Simulation summary

InCa<sub>2</sub> [Pnma, no. 62], DFT-r2SCAN optimised structure, b<sub>0</sub> < a<sub>0</sub> < c<sub>0</sub>
functional: r2SCAN + Boltzmann transport with a constant relaxation time
remark: this method missed its lab check on Hall coefficients for a constant mean free path
ordinary Hall coefficient R<sub>0</sub> at 295 K in a weak field parallel to a (negative for electron-like carriers): -12.6 ×10⁻¹⁰ m³/C
ordinary R<sub>H</sub> at 295 K (H ∥ b, low-field limit, negative if electron-like): -7.52 ×10⁻¹⁰ m³/C
295 K low-field ordinary Hall coefficient (B along c, electrons negative, holes positive): -11.6 ×10⁻¹⁰ m³/C
directionally averaged low-field Hall coefficient R<sub>0</sub> at T = 295 K: -10.6 ×10⁻¹⁰ m³/C